Calculated properties

formula & system & method & remark & result \\
\hline
TiN(111), with a full layer of O in the places of the next N, and H on one O in three & reaction O-H* + Ru(cymene)(chd) → O-Ru(cymene)(chd·H)* (Ru(cymene)(chd) = (1,3-cyclohexadiene)(p-cymene)ruthenium), 0.93 nm² cell & r2SCAN+rVV10 & - & product-state length of the newly formed H–C bond 1.09 Å; product-state length of the newly formed Ru–O bond 2.34 Å \\
a-InGaZnO$_4$ (6.9 OH/nm²) & reaction O-H* + Ru(dmbd)(CO)3 → O-Ru(CO)3(dmbd·H)* (Ru(dmbd)(CO)3 = tricarbonyl(2,3-dimethylbutadiene)ruthenium), surface cell area 1.16 nm² & r2SCAN+rVV10 & one patch of a glass that a learned potential made; the slab has a lower form & product-state length of the newly formed H–C bond 1.11 Å; product-state length of the newly formed Ru–O bond 2.03 Å \\
α-cristobalite SiO$_2$(101) surface with 4.9 Si-H groups per nm² & reaction Si-H* + Mo(PhEt)2 → Si-Mo(PhEt)(PhEt·H)* (Mo(PhEt)2 = bis(ethylbenzene)molybdenum), surface cell area 1.63 nm² & r2SCAN+rVV10 & the path runs on past a lower product & product-state length of the newly formed H–C bond 1.18 Å; product-state length of the newly formed Mo–Si bond 2.64 Å \\
β-Si3N4(0001) with 6.0 OH and 6.0 NH per nm², carrying the product of Ru(chd)(CO)3 → Ru(chd)(CO)2* + CO & reaction Ru(chd)(CO)2* + H2 → RuH(CO)2(chd·H)* (and then RuC8H10O2 leaves to the gas), surface cell area 1.50 nm² & r2SCAN+rVV10 & the reference surface relaxed to a lower form; the slab has a lower form & product-state length of the newly formed H–C bond 1.16 Å; product-state length of the newly formed Ru–H bond 1.62 Å \\
Si(100)-(2×1), with one NH2 and one H on each dimer, and every NH2 on the same side of the row & reaction N-H* + Ru(tmm)(CO)3 → N-Ru(CO)3(tmm·H)* (Ru(tmm)(CO)3 = tricarbonyl(trimethylenemethane)ruthenium), 1.18 nm² cell & r2SCAN+rVV10 & - & product-state length of the newly formed H–C bond 1.09 Å; product-state length of the newly formed Ru–N bond 2.12 Å \\
amorphous Si$_2$N$_2$O surface model with NH$_2$, OH and NH groups at respective areal densities of 1.7, 3.4 and 3.4 nm⁻² & reaction N-H* + Mo(PhEt)2 → N-Mo(PhEt)(PhEt·H)* (Mo(PhEt)2 = bis(ethylbenzene)molybdenum), surface cell area 1.18 nm² & r2SCAN+rVV10 & its edge-sharing tetrahedra may be unusually reactive; one patch of a glass that a learned potential made; the slab has a lower form & product-state length of the newly formed H–C bond 1.26 Å; product-state length of the newly formed Mo–N bond 2.24 Å \\
hydrogen-terminated 4H-SiC(0001) surface with one H bonded to each topmost Si & reaction Si-H* + Mo(PhEt)2 → Si-Mo(PhEt)(PhEt·H)* (Mo(PhEt)2 = bis(ethylbenzene)molybdenum), surface cell area 0.98 nm² & r2SCAN+rVV10 & on the hexagonally stacked one of this polytype's two terraces; other bonds change too & product-state length of the newly formed H–C bond 1.24 Å; product-state length of the newly formed Mo–Si bond 2.57 Å \\
a-Ta$_2$O$_5$ (4.7 OH/nm²) & reaction O-H* + Ru(cymene)(chd) → O-Ru(chd)(cymene·H)* (Ru(cymene)(chd) = (1,3-cyclohexadiene)(p-cymene)ruthenium), surface cell area 1.27 nm² & r2SCAN+rVV10 & one patch of a glass that a learned potential made; the slab has a lower form & product-state length of the newly formed H–C bond 1.10 Å; product-state length of the newly formed Ru–O bond 2.24 Å \\